Relaxed structures from a DFT study of these cases:
- a 2-atom Sb cluster on bare WC(0001), ending in W
- a single Sb adatom on bare WC(0001), ending in W
- a 3-atom Sb cluster on bare WC(0001), ending in W
- a 4-atom Sb cluster on bare WC(0001), ending in W

They can include metastable forms and reference structures, such as a clean host or a free molecule. Learned potentials proposed many of the starting structures, and made any amorphous part.

A slab (C36SbW48), relaxed in r2SCAN+rVV10 with the first 36 atoms held:
85
Lattice="10.0706 0 0 -5.0353 8.7213 0 0 0 27" pbc="T T F"
W 0 0 2
W 5.035 0 2
W 2.518 1.454 2
W 7.553 1.454 2
W 0 2.907 2
W 5.035 2.907 2
W -2.518 4.361 2
W 2.518 4.361 2
W 0 5.814 2
W 5.035 5.814 2
W -2.518 7.268 2
W 2.518 7.268 2
C 1.678 0 3.416
C 6.714 0 3.416
C -0.839 1.454 3.416
C 4.196 1.454 3.416
C 1.678 2.907 3.416
C 6.714 2.907 3.416
C -0.839 4.361 3.416
C 4.196 4.361 3.416
C -3.357 5.814 3.416
C 1.678 5.814 3.416
C -0.839 7.268 3.416
C 4.196 7.268 3.416
W 0 0 4.833
W 5.035 0 4.833
W 2.518 1.454 4.833
W 7.553 1.454 4.833
W 0 2.907 4.833
W 5.035 2.907 4.833
W -2.518 4.361 4.833
W 2.518 4.361 4.833
W 0 5.814 4.833
W 5.035 5.814 4.833
W -2.518 7.268 4.833
W 2.518 7.268 4.833
C -3.357 5.815 6.25
C 1.679 0.002 6.252
C 6.712 0 6.252
C -0.84 1.454 6.251
C 4.196 1.454 6.261
C 1.679 2.906 6.252
C 6.712 2.907 6.252
C -0.839 4.361 6.251
C 4.197 4.359 6.252
C 1.679 5.814 6.251
C -0.838 7.269 6.251
C 4.196 7.268 6.251
W 0 0 7.663
W 5.034 0.002 7.68
W 2.52 1.454 7.68
W 7.554 1.454 7.67
W 0.001 2.907 7.664
W 5.035 2.906 7.679
W -2.517 4.36 7.663
W 2.517 4.362 7.669
W 0 5.814 7.663
W 5.034 5.814 7.663
W -2.518 7.267 7.667
W 2.517 7.269 7.664
C 6.721 0.004 9.095
C 9.228 1.454 9.101
C 1.678 2.915 9.094
C 6.725 2.904 9.091
C -0.838 4.361 9.094
C 4.188 4.369 9.09
C -3.355 5.818 9.098
C 1.68 5.811 9.101
C -0.847 7.26 9.089
C 4.196 7.269 9.094
C -3.359 8.712 9.09
C 4.198 1.456 9.16
W -2.511 4.365 10.449
W -0.003 5.809 10.449
W 5.035 5.823 10.449
W 5.033 8.717 10.449
W 2.445 1.449 10.486
W 7.565 1.455 10.462
W -0.003 2.911 10.451
W 5.077 2.982 10.49
W 2.513 4.372 10.461
W -2.522 7.26 10.456
W 2.523 7.266 10.451
W 0.033 8.654 10.486
Sb 4.239 1.501 12.63

A slab (C36SbW48), relaxed in r2SCAN+rVV10 with the first 36 atoms held:
85
Lattice="10.0706 0 0 -5.0353 8.7213 0 0 0 27" pbc="T T F"
W 0 0 2
W 5.035 0 2
W 2.518 1.454 2
W 7.553 1.454 2
W 0 2.907 2
W 5.035 2.907 2
W -2.518 4.361 2
W 2.518 4.361 2
W 0 5.814 2
W 5.035 5.814 2
W -2.518 7.268 2
W 2.518 7.268 2
C 1.678 0 3.416
C 6.714 0 3.416
C -0.839 1.454 3.416
C 4.196 1.454 3.416
C 1.678 2.907 3.416
C 6.714 2.907 3.416
C -0.839 4.361 3.416
C 4.196 4.361 3.416
C -3.357 5.814 3.416
C 1.678 5.814 3.416
C -0.839 7.268 3.416
C 4.196 7.268 3.416
W 0 0 4.833
W 5.035 0 4.833
W 2.518 1.454 4.833
W 7.553 1.454 4.833
W 0 2.907 4.833
W 5.035 2.907 4.833
W -2.518 4.361 4.833
W 2.518 4.361 4.833
W 0 5.814 4.833
W 5.035 5.814 4.833
W -2.518 7.268 4.833
W 2.518 7.268 4.833
C 1.678 2.906 6.25
C 4.195 7.267 6.25
C 1.68 0 6.251
C 6.713 0.002 6.255
C 4.197 1.454 6.255
C 9.229 1.453 6.252
C 6.714 2.908 6.261
C -0.842 4.362 6.252
C 4.197 4.359 6.252
C -3.355 5.812 6.252
C 1.677 5.816 6.251
C -0.838 7.27 6.254
W 5.036 0.001 7.676
W 2.519 1.452 7.666
W 7.553 1.454 7.678
W 0 2.909 7.663
W 5.035 2.908 7.678
W 2.514 4.362 7.661
W 7.55 4.356 7.679
W -0.002 5.815 7.665
W 5.037 5.815 7.664
W -2.516 7.267 7.665
W 2.516 7.268 7.666
W -5.033 8.719 7.661
C 4.194 1.445 9.108
C -0.815 1.452 9.079
C 1.67 2.908 9.096
C -0.841 4.361 9.101
C 4.182 4.381 9.08
C -3.356 5.813 9.101
C 1.675 5.816 9.095
C -0.837 7.272 9.108
C 4.201 7.261 9.096
C -3.354 8.719 9.095
C 1.672 8.715 9.108
C 6.707 2.895 9.153
W 0.002 2.901 10.45
W 2.504 4.366 10.446
W -5.024 8.712 10.446
W 7.623 1.39 10.49
W 2.499 1.454 10.452
W 4.944 2.936 10.49
W -2.502 4.389 10.477
W -0.001 5.813 10.452
W 5.028 5.813 10.45
W -2.518 7.266 10.451
W 2.527 7.252 10.452
W -0.004 8.715 10.48
Sb 6.418 2.395 12.665

A slab (C36SbW48), relaxed in RPBE with the first 36 atoms held:
85
Lattice="10.0706 0 0 -5.0353 8.7213 0 0 0 27" pbc="T T F"
W 0 0 2
W 5.035 0 2
W 2.518 1.454 2
W 7.553 1.454 2
W 0 2.907 2
W 5.035 2.907 2
W -2.518 4.361 2
W 2.518 4.361 2
W 0 5.814 2
W 5.035 5.814 2
W -2.518 7.268 2
W 2.518 7.268 2
C 1.678 0 3.416
C 6.714 0 3.416
C -0.839 1.454 3.416
C 4.196 1.454 3.416
C 1.678 2.907 3.416
C 6.714 2.907 3.416
C -0.839 4.361 3.416
C 4.196 4.361 3.416
C -3.357 5.814 3.416
C 1.678 5.814 3.416
C -0.839 7.268 3.416
C 4.196 7.268 3.416
W 0 0 4.833
W 5.035 0 4.833
W 2.518 1.454 4.833
W 7.553 1.454 4.833
W 0 2.907 4.833
W 5.035 2.907 4.833
W -2.518 4.361 4.833
W 2.518 4.361 4.833
W 0 5.814 4.833
W 5.035 5.814 4.833
W -2.518 7.268 4.833
W 2.518 7.268 4.833
C 1.68 0 6.27
C 6.713 0.002 6.274
C 4.197 1.454 6.274
C 9.229 1.453 6.272
C 1.678 2.906 6.269
C 6.714 2.908 6.28
C -0.842 4.362 6.271
C 4.197 4.358 6.272
C -3.355 5.812 6.271
C 1.677 5.816 6.27
C -0.838 7.27 6.272
C 4.195 7.267 6.269
W 5.036 0.001 7.71
W 2.519 1.453 7.7
W 7.553 1.454 7.713
W 0 2.909 7.699
W 5.035 2.907 7.714
W 2.514 4.362 7.696
W 7.55 4.356 7.714
W -0.002 5.816 7.7
W 5.037 5.815 7.699
W -2.516 7.267 7.7
W 2.516 7.269 7.7
W -5.033 8.719 7.696
C -0.818 1.453 9.135
C 1.671 2.908 9.149
C 4.184 4.379 9.135
C 1.675 5.816 9.148
C 4.201 7.262 9.149
C -3.354 8.719 9.148
C 4.194 1.446 9.16
C 6.707 2.896 9.206
C -0.841 4.361 9.154
C -3.356 5.813 9.153
C -0.836 7.273 9.161
C 1.673 8.716 9.16
W 2.501 1.455 10.519
W 0.002 2.902 10.517
W -2.501 4.389 10.545
W 2.505 4.366 10.512
W 0 5.814 10.518
W 5.029 5.813 10.517
W -2.518 7.268 10.518
W 2.527 7.254 10.519
W -5.025 8.713 10.512
W -0.003 8.716 10.545
W 7.616 1.393 10.56
W 4.951 2.932 10.56
Sb 6.434 2.422 12.784

A slab (C36SbW48), relaxed in PBEsol with the first 36 atoms held:
85
Lattice="10.0706 0 0 -5.0353 8.7213 0 0 0 27" pbc="T T F"
W 0 0 2
W 5.035 0 2
W 2.518 1.454 2
W 7.553 1.454 2
W 0 2.907 2
W 5.035 2.907 2
W -2.518 4.361 2
W 2.518 4.361 2
W 0 5.814 2
W 5.035 5.814 2
W -2.518 7.268 2
W 2.518 7.268 2
C 1.678 0 3.416
C 6.714 0 3.416
C -0.839 1.454 3.416
C 4.196 1.454 3.416
C 1.678 2.907 3.416
C 6.714 2.907 3.416
C -0.839 4.361 3.416
C 4.196 4.361 3.416
C -3.357 5.814 3.416
C 1.678 5.814 3.416
C -0.839 7.268 3.416
C 4.196 7.268 3.416
W 0 0 4.833
W 5.035 0 4.833
W 2.518 1.454 4.833
W 7.553 1.454 4.833
W 0 2.907 4.833
W 5.035 2.907 4.833
W -2.518 4.361 4.833
W 2.518 4.361 4.833
W 0 5.814 4.833
W 5.035 5.814 4.833
W -2.518 7.268 4.833
W 2.518 7.268 4.833
C 1.68 0 6.246
C 6.713 0.001 6.249
C 4.197 1.454 6.249
C 9.229 1.453 6.247
C 1.678 2.906 6.245
C -0.842 4.362 6.247
C 4.197 4.358 6.247
C -3.355 5.812 6.247
C 1.677 5.816 6.246
C -0.838 7.27 6.248
C 4.195 7.267 6.245
C 6.714 2.908 6.255
W 5.035 0 7.667
W 2.519 1.452 7.657
W 7.553 1.454 7.669
W 0 2.909 7.656
W 5.035 2.908 7.669
W 2.514 4.362 7.653
W 7.55 4.356 7.671
W -0.002 5.815 7.657
W 5.036 5.815 7.656
W -2.516 7.267 7.657
W 2.516 7.269 7.657
W -5.032 8.719 7.653
C 4.194 1.445 9.093
C -0.817 1.453 9.069
C 1.672 2.908 9.085
C 6.706 2.894 9.14
C -0.84 4.36 9.088
C 4.184 4.38 9.069
C -3.357 5.813 9.088
C 1.674 5.816 9.084
C -0.837 7.272 9.097
C 4.2 7.263 9.085
C -3.353 8.719 9.083
C 1.672 8.716 9.093
W 2.502 1.455 10.433
W 0.002 2.902 10.432
W 2.505 4.366 10.427
W 0 5.812 10.433
W 5.029 5.814 10.432
W -2.52 7.267 10.432
W 2.526 7.255 10.433
W -5.024 8.714 10.427
W 7.618 1.387 10.468
W 4.945 2.93 10.468
W -2.501 4.389 10.459
W -0.002 8.718 10.458
Sb 6.474 2.492 12.626

A slab (C36Sb2W48), relaxed in r2SCAN+rVV10 with the first 36 atoms held:
86
Lattice="10.0706 0 0 -5.0353 8.7213 0 0 0 27" pbc="T T F"
W 0 0 2
W 5.035 0 2
W 2.518 1.454 2
W 7.553 1.454 2
W 0 2.907 2
W 5.035 2.907 2
W -2.518 4.361 2
W 2.518 4.361 2
W 0 5.814 2
W 5.035 5.814 2
W -2.518 7.268 2
W 2.518 7.268 2
C 1.678 0 3.416
C 6.714 0 3.416
C -0.839 1.454 3.416
C 4.196 1.454 3.416
C 1.678 2.907 3.416
C 6.714 2.907 3.416
C -0.839 4.361 3.416
C 4.196 4.361 3.416
C -3.357 5.814 3.416
C 1.678 5.814 3.416
C -0.839 7.268 3.416
C 4.196 7.268 3.416
W 0 0 4.833
W 5.035 0 4.833
W 2.518 1.454 4.833
W 7.553 1.454 4.833
W 0 2.907 4.833
W 5.035 2.907 4.833
W -2.518 4.361 4.833
W 2.518 4.361 4.833
W 0 5.814 4.833
W 5.035 5.814 4.833
W -2.518 7.268 4.833
W 2.518 7.268 4.833
C 6.713 2.909 6.248
C 1.678 8.72 6.248
C 1.68 0.002 6.26
C -0.84 1.454 6.251
C 4.192 1.454 6.251
C 1.68 2.905 6.26
C -0.838 4.36 6.25
C 4.194 4.363 6.252
C -3.356 5.817 6.252
C 1.68 5.811 6.252
C -0.841 7.265 6.251
C 4.197 7.269 6.25
W 5.035 0 7.66
W 2.513 1.454 7.685
W 7.548 1.454 7.657
W -0.001 2.909 7.675
W 5.035 2.908 7.661
W -2.518 4.364 7.662
W 2.518 4.359 7.677
W 0.002 5.812 7.667
W 5.037 5.816 7.668
W -2.517 7.27 7.677
W 2.517 7.265 7.662
W 5.035 8.72 7.675
C 4.207 1.454 9.086
C 9.211 1.454 9.063
C 6.705 2.911 9.089
C -0.838 4.371 9.095
C 4.216 4.364 9.088
C 1.675 5.812 9.097
C 6.71 5.817 9.097
C -0.819 7.266 9.087
C 4.197 7.259 9.095
C 1.671 8.718 9.089
C 1.664 2.914 9.154
C -3.371 8.715 9.154
W 5.04 -0.001 10.444
W 7.532 1.454 10.439
W 5.039 2.909 10.445
W 7.547 4.358 10.445
W 2.511 7.27 10.445
W 9.968 0.017 10.484
W 2.568 1.453 10.485
W -0.102 2.891 10.485
W 2.58 4.408 10.485
W 0.004 5.822 10.459
W 5.039 5.807 10.46
W -2.454 7.22 10.485
Sb 1.519 3.088 12.665
Sb -3.52 8.54 12.665

A slab (C36Sb2W48), relaxed in r2SCAN+rVV10 with the first 36 atoms held:
86
Lattice="10.0706 0 0 -5.0353 8.7213 0 0 0 27" pbc="T T F"
W 0 0 2
W 5.035 0 2
W 2.518 1.454 2
W 7.553 1.454 2
W 0 2.907 2
W 5.035 2.907 2
W -2.518 4.361 2
W 2.518 4.361 2
W 0 5.814 2
W 5.035 5.814 2
W -2.518 7.268 2
W 2.518 7.268 2
C 1.678 0 3.416
C 6.714 0 3.416
C -0.839 1.454 3.416
C 4.196 1.454 3.416
C 1.678 2.907 3.416
C 6.714 2.907 3.416
C -0.839 4.361 3.416
C 4.196 4.361 3.416
C -3.357 5.814 3.416
C 1.678 5.814 3.416
C -0.839 7.268 3.416
C 4.196 7.268 3.416
W 0 0 4.833
W 5.035 0 4.833
W 2.518 1.454 4.833
W 7.553 1.454 4.833
W 0 2.907 4.833
W 5.035 2.907 4.833
W -2.518 4.361 4.833
W 2.518 4.361 4.833
W 0 5.814 4.833
W 5.035 5.814 4.833
W -2.518 7.268 4.833
W 2.518 7.268 4.833
C 4.198 4.36 6.248
C 1.677 5.816 6.248
C 1.676 0 6.26
C 6.712 0.003 6.252
C -0.838 1.451 6.26
C 4.194 1.453 6.251
C 1.679 2.907 6.251
C 6.715 2.905 6.252
C -0.839 4.359 6.251
C -3.354 5.814 6.252
C -0.843 7.268 6.252
C 4.199 7.272 6.252
W 0.002 0.004 7.686
W 5.033 -0.001 7.667
W 2.52 1.454 7.675
W 7.555 1.452 7.676
W -0.001 2.909 7.675
W 5.039 2.906 7.662
W -2.517 4.359 7.667
W 2.52 4.365 7.657
W -0.003 5.817 7.662
W 5.036 5.814 7.66
W -2.52 7.269 7.676
W 2.517 7.269 7.66
C 4.203 1.448 9.096
C 1.689 2.925 9.064
C 6.717 2.91 9.097
C -0.848 4.364 9.095
C 4.203 4.367 9.089
C 1.68 5.823 9.089
C 6.707 5.796 9.088
C -0.839 7.272 9.097
C 4.191 7.26 9.086
C 1.666 8.707 9.088
C 1.692 0.01 9.153
C -0.838 1.47 9.153
W 5.036 2.915 10.445
W 2.527 4.378 10.44
W 0.006 5.818 10.445
W 5.035 5.811 10.445
W 2.515 7.266 10.445
W 7.481 1.425 10.485
W 2.554 1.549 10.485
W 0.064 2.986 10.485
W 7.544 4.362 10.461
W -2.506 7.191 10.485
W 0.006 8.714 10.461
W 5.011 8.679 10.484
Sb 1.913 0.045 12.665
Sb -0.917 1.679 12.665

A slab (C36Sb2W48), relaxed in RPBE with the first 36 atoms held:
86
Lattice="10.0706 0 0 -5.0353 8.7213 0 0 0 27" pbc="T T F"
W 0 0 2
W 5.035 0 2
W 2.518 1.454 2
W 7.553 1.454 2
W 0 2.907 2
W 5.035 2.907 2
W -2.518 4.361 2
W 2.518 4.361 2
W 0 5.814 2
W 5.035 5.814 2
W -2.518 7.268 2
W 2.518 7.268 2
C 1.678 0 3.416
C 6.714 0 3.416
C -0.839 1.454 3.416
C 4.196 1.454 3.416
C 1.678 2.907 3.416
C 6.714 2.907 3.416
C -0.839 4.361 3.416
C 4.196 4.361 3.416
C -3.357 5.814 3.416
C 1.678 5.814 3.416
C -0.839 7.268 3.416
C 4.196 7.268 3.416
W 0 0 4.833
W 5.035 0 4.833
W 2.518 1.454 4.833
W 7.553 1.454 4.833
W 0 2.907 4.833
W 5.035 2.907 4.833
W -2.518 4.361 4.833
W 2.518 4.361 4.833
W 0 5.814 4.833
W 5.035 5.814 4.833
W -2.518 7.268 4.833
W 2.518 7.268 4.833
C 1.68 0.003 6.278
C -0.839 1.454 6.27
C 4.191 1.454 6.271
C 1.68 2.905 6.278
C 6.713 2.909 6.267
C -0.839 4.359 6.269
C 4.195 4.363 6.271
C -3.356 5.817 6.271
C 1.68 5.812 6.271
C -0.841 7.266 6.271
C 4.197 7.269 6.27
C 1.678 8.72 6.267
W 5.034 0 7.696
W 2.513 1.454 7.721
W 7.549 1.454 7.692
W 0 2.909 7.71
W 5.034 2.908 7.696
W -2.518 4.364 7.697
W 2.518 4.359 7.711
W 0.001 5.813 7.702
W 5.037 5.816 7.702
W -2.518 7.27 7.71
W 2.517 7.265 7.697
W 5.035 8.72 7.71
C 4.202 1.454 9.141
C 9.214 1.454 9.119
C 6.706 2.91 9.142
C -0.837 4.369 9.148
C 4.213 4.364 9.14
C 1.675 5.812 9.149
C 6.711 5.816 9.149
C -0.823 7.265 9.14
C 4.198 7.26 9.148
C 1.671 8.719 9.142
C 1.666 2.913 9.207
C -3.37 8.715 9.207
W 7.536 1.454 10.505
W 5.04 2.909 10.511
W 7.547 4.357 10.512
W 0.005 5.82 10.525
W 5.04 5.808 10.525
W 2.512 7.271 10.512
W 0.004 8.72 10.511
W 9.978 0.013 10.553
W 2.565 1.454 10.558
W -0.093 2.894 10.553
W 2.576 4.408 10.552
W -2.459 7.22 10.552
Sb 1.525 3.1 12.786
Sb -3.51 8.527 12.786

A slab (C36Sb2W48), relaxed in PBEsol with the first 36 atoms held:
86
Lattice="10.0706 0 0 -5.0353 8.7213 0 0 0 27" pbc="T T F"
W 0 0 2
W 5.035 0 2
W 2.518 1.454 2
W 7.553 1.454 2
W 0 2.907 2
W 5.035 2.907 2
W -2.518 4.361 2
W 2.518 4.361 2
W 0 5.814 2
W 5.035 5.814 2
W -2.518 7.268 2
W 2.518 7.268 2
C 1.678 0 3.416
C 6.714 0 3.416
C -0.839 1.454 3.416
C 4.196 1.454 3.416
C 1.678 2.907 3.416
C 6.714 2.907 3.416
C -0.839 4.361 3.416
C 4.196 4.361 3.416
C -3.357 5.814 3.416
C 1.678 5.814 3.416
C -0.839 7.268 3.416
C 4.196 7.268 3.416
W 0 0 4.833
W 5.035 0 4.833
W 2.518 1.454 4.833
W 7.553 1.454 4.833
W 0 2.907 4.833
W 5.035 2.907 4.833
W -2.518 4.361 4.833
W 2.518 4.361 4.833
W 0 5.814 4.833
W 5.035 5.814 4.833
W -2.518 7.268 4.833
W 2.518 7.268 4.833
C -0.84 1.454 6.246
C 4.192 1.454 6.246
C 6.713 2.909 6.244
C -0.839 4.36 6.245
C 4.195 4.363 6.247
C -3.356 5.817 6.246
C 1.68 5.812 6.246
C -0.841 7.265 6.246
C 4.197 7.269 6.246
C 1.678 8.72 6.244
C 1.68 0.002 6.254
C 1.68 2.906 6.254
W 7.548 1.454 7.65
W 5.035 -0.001 7.653
W 2.513 1.454 7.676
W -0.001 2.91 7.666
W 5.035 2.908 7.653
W -2.518 4.364 7.654
W 2.518 4.359 7.667
W 0.001 5.813 7.659
W 5.036 5.816 7.659
W -2.517 7.269 7.667
W 2.517 7.265 7.654
W 5.034 8.719 7.666
C 4.207 1.454 9.074
C 9.214 1.454 9.054
C 1.664 2.915 9.138
C 6.707 2.91 9.079
C -0.838 4.371 9.084
C 4.213 4.362 9.076
C 1.674 5.813 9.085
C 6.709 5.815 9.085
C -0.822 7.266 9.076
C 4.198 7.258 9.084
C -3.371 8.714 9.138
C 1.671 8.719 9.079
W 7.536 1.454 10.421
W 5.04 2.909 10.427
W 7.548 4.358 10.428
W 0.004 5.822 10.44
W 5.039 5.807 10.44
W 2.513 7.271 10.428
W 0.005 8.719 10.428
W 9.975 0.015 10.465
W 2.568 1.454 10.461
W -0.096 2.892 10.464
W 2.576 4.41 10.463
W -2.46 7.218 10.463
Sb 1.544 3.067 12.637
Sb -3.489 8.562 12.637

A slab (C36Sb3W48), relaxed in r2SCAN+rVV10 with the first 36 atoms held:
87
Lattice="10.0706 0 0 -5.0353 8.7213 0 0 0 27" pbc="T T F"
W 0 0 2
W 5.035 0 2
W 2.518 1.454 2
W 7.553 1.454 2
W 0 2.907 2
W 5.035 2.907 2
W -2.518 4.361 2
W 2.518 4.361 2
W 0 5.814 2
W 5.035 5.814 2
W -2.518 7.268 2
W 2.518 7.268 2
C 1.678 0 3.416
C 6.714 0 3.416
C -0.839 1.454 3.416
C 4.196 1.454 3.416
C 1.678 2.907 3.416
C 6.714 2.907 3.416
C -0.839 4.361 3.416
C 4.196 4.361 3.416
C -3.357 5.814 3.416
C 1.678 5.814 3.416
C -0.839 7.268 3.416
C 4.196 7.268 3.416
W 0 0 4.833
W 5.035 0 4.833
W 2.518 1.454 4.833
W 7.553 1.454 4.833
W 0 2.907 4.833
W 5.035 2.907 4.833
W -2.518 4.361 4.833
W 2.518 4.361 4.833
W 0 5.814 4.833
W 5.035 5.814 4.833
W -2.518 7.268 4.833
W 2.518 7.268 4.833
C 1.675 2.903 6.25
C -3.352 5.815 6.25
C 1.678 5.813 6.247
C 4.198 7.267 6.247
C 1.676 0.002 6.252
C 6.712 0.003 6.253
C -0.841 1.455 6.259
C 4.196 1.454 6.256
C 6.714 2.908 6.256
C -0.839 4.363 6.252
C 4.198 4.358 6.25
C -0.839 7.269 6.259
W -0.002 0.003 7.67
W 2.519 1.454 7.672
W 7.556 1.455 7.675
W -0.003 2.909 7.673
W 5.036 2.906 7.674
W 2.517 4.356 7.655
W 7.552 4.36 7.672
W -0.001 5.817 7.67
W 5.04 5.812 7.655
W -2.518 7.271 7.673
W 2.519 7.266 7.658
W -0.003 8.719 7.675
C 1.671 0.024 9.089
C -0.827 1.459 9.14
C 4.188 1.455 9.128
C 1.681 2.897 9.095
C 6.716 2.915 9.128
C -0.857 4.38 9.089
C 4.188 4.374 9.077
C -3.35 5.806 9.096
C 1.699 5.813 9.08
C 4.187 7.25 9.08
C -0.85 7.26 9.14
C 1.687 8.706 9.088
W 2.535 4.356 10.434
W 5.03 5.797 10.434
W 2.546 7.219 10.439
W 5.085 0.019 10.476
W 7.511 1.42 10.475
W 2.48 1.459 10.468
W 5.018 2.937 10.482
W 0.011 2.976 10.483
W -2.503 4.396 10.468
W 0.052 5.787 10.474
W -2.583 7.292 10.483
W 5.033 8.663 10.474
Sb -0.741 1.506 12.658
Sb -0.934 7.205 12.657
Sb 5.829 1.534 12.751

A slab (C36Sb3W48), relaxed in r2SCAN+rVV10 with the first 36 atoms held:
87
Lattice="10.0706 0 0 -5.0353 8.7213 0 0 0 27" pbc="T T F"
W 0 0 2
W 5.035 0 2
W 2.518 1.454 2
W 7.553 1.454 2
W 0 2.907 2
W 5.035 2.907 2
W -2.518 4.361 2
W 2.518 4.361 2
W 0 5.814 2
W 5.035 5.814 2
W -2.518 7.268 2
W 2.518 7.268 2
C 1.678 0 3.416
C 6.714 0 3.416
C -0.839 1.454 3.416
C 4.196 1.454 3.416
C 1.678 2.907 3.416
C 6.714 2.907 3.416
C -0.839 4.361 3.416
C 4.196 4.361 3.416
C -3.357 5.814 3.416
C 1.678 5.814 3.416
C -0.839 7.268 3.416
C 4.196 7.268 3.416
W 0 0 4.833
W 5.035 0 4.833
W 2.518 1.454 4.833
W 7.553 1.454 4.833
W 0 2.907 4.833
W 5.035 2.907 4.833
W -2.518 4.361 4.833
W 2.518 4.361 4.833
W 0 5.814 4.833
W 5.035 5.814 4.833
W -2.518 7.268 4.833
W 2.518 7.268 4.833
C 1.676 0.003 6.248
C 1.681 2.909 6.249
C -0.84 4.361 6.246
C -0.839 7.271 6.248
C 4.2 1.456 6.254
C 9.231 1.452 6.251
C 6.712 2.904 6.253
C 4.198 4.361 6.262
C 1.681 5.816 6.253
C 6.708 5.813 6.251
C 4.194 7.265 6.259
C 1.68 8.72 6.259
W 5.034 0.002 7.67
W 2.521 1.457 7.662
W 7.555 1.453 7.675
W 0.003 2.908 7.654
W 5.037 2.909 7.681
W 2.521 4.36 7.675
W 7.551 4.36 7.66
W -0.002 5.813 7.654
W 5.028 5.814 7.684
W -2.522 7.267 7.653
W 2.515 7.274 7.688
W 5.035 8.718 7.67
C 1.691 0.005 9.081
C 6.709 0.023 9.147
C -0.817 1.458 9.072
C 4.192 1.46 9.1
C 1.683 2.9 9.087
C 6.726 2.912 9.095
C -0.843 4.364 9.085
C -3.352 5.811 9.082
C 1.665 5.814 9.076
C -0.862 7.248 9.068
C 4.186 4.35 9.163
C 4.177 7.276 9.154
W 2.495 1.452 10.447
W 0.005 2.919 10.433
W -2.504 4.379 10.444
W -0.019 5.819 10.433
W -2.526 7.265 10.434
W 0.054 0.056 10.472
W 7.622 1.525 10.485
W 5.096 2.857 10.497
W 2.436 4.367 10.486
W 5.081 5.819 10.486
W 2.426 7.237 10.504
W -0.089 8.69 10.469
Sb 6.255 0.703 12.697
Sb 4.125 4.254 12.671
Sb 4.088 7.474 12.701

A slab (C36Sb3W48), relaxed in RPBE with the first 36 atoms held:
87
Lattice="10.0706 0 0 -5.0353 8.7213 0 0 0 27" pbc="T T F"
W 0 0 2
W 5.035 0 2
W 2.518 1.454 2
W 7.553 1.454 2
W 0 2.907 2
W 5.035 2.907 2
W -2.518 4.361 2
W 2.518 4.361 2
W 0 5.814 2
W 5.035 5.814 2
W -2.518 7.268 2
W 2.518 7.268 2
C 1.678 0 3.416
C 6.714 0 3.416
C -0.839 1.454 3.416
C 4.196 1.454 3.416
C 1.678 2.907 3.416
C 6.714 2.907 3.416
C -0.839 4.361 3.416
C 4.196 4.361 3.416
C -3.357 5.814 3.416
C 1.678 5.814 3.416
C -0.839 7.268 3.416
C 4.196 7.268 3.416
W 0 0 4.833
W 5.035 0 4.833
W 2.518 1.454 4.833
W 7.553 1.454 4.833
W 0 2.907 4.833
W 5.035 2.907 4.833
W -2.518 4.361 4.833
W 2.518 4.361 4.833
W 0 5.814 4.833
W 5.035 5.814 4.833
W -2.518 7.268 4.833
W 2.518 7.268 4.833
C 1.675 0.001 6.271
C 6.712 0.003 6.272
C -0.84 1.455 6.277
C 4.196 1.454 6.275
C 1.675 2.903 6.268
C 6.714 2.908 6.275
C -0.839 4.364 6.271
C 4.198 4.358 6.269
C -3.352 5.815 6.268
C 1.679 5.812 6.266
C -0.84 7.269 6.277
C 4.198 7.267 6.266
W -0.002 0.002 7.705
W 2.519 1.453 7.707
W 7.556 1.455 7.711
W -0.002 2.909 7.707
W 5.036 2.905 7.708
W -2.518 4.36 7.707
W 2.517 4.356 7.69
W -0.001 5.817 7.705
W 5.039 5.813 7.69
W -2.518 7.271 7.707
W 2.519 7.266 7.692
W -0.003 8.72 7.71
C 1.671 0.023 9.143
C 1.681 2.897 9.148
C -0.855 4.378 9.143
C 4.189 4.374 9.13
C -3.349 5.807 9.148
C 1.697 5.815 9.134
C 4.187 7.252 9.134
C 1.686 8.708 9.143
C -0.827 1.459 9.19
C 4.188 1.455 9.179
C 6.717 2.915 9.179
C -0.85 7.26 9.19
W 5.079 0.018 10.546
W 7.515 1.425 10.546
W 2.483 1.458 10.536
W -2.504 4.393 10.536
W 2.532 4.356 10.5
W 0.048 5.788 10.543
W 5.033 5.799 10.5
W 2.543 7.224 10.507
W 5.034 8.667 10.543
W 5.018 2.936 10.55
W 0.011 2.969 10.55
W -2.577 7.29 10.55
Sb -0.737 1.509 12.781
Sb -0.937 7.207 12.78
Sb 5.826 1.537 12.87
